[rev-vdW-DF2] elementary step cyclo[CH(O)CHCHCHCHCH]* + O* -> cyclo[CCHCHCH(O)CHCH]* + OH* on the Mo(110) surface (remark: this method missed its lab check): activation energy E_a (reference: reactants adsorbed separately) = 1.72 eV
[HSE06 (partly with r2SCAN force constants) + T-matrix and Boltzmann transport] diamond cubic Si in Fd-3m, No. 227, substitutional platinum atom (Pt_{Si}), charge +1, 1 unpaired electron, no free-carrier scattering, 1e20 defects/cm³ (remark: the same calculation in r2SCAN missed its lab check on dopants that give free carriers; leaves out scattering by the defect's spin or reorientation; rough, as its electronic state depends on the k-points): κ_lat at 300 K with the defects modeled as pure mass disorder = 61.5 W/m-K, κ_L (300 K, defect IFC perturbation only) = 56.5 W/m-K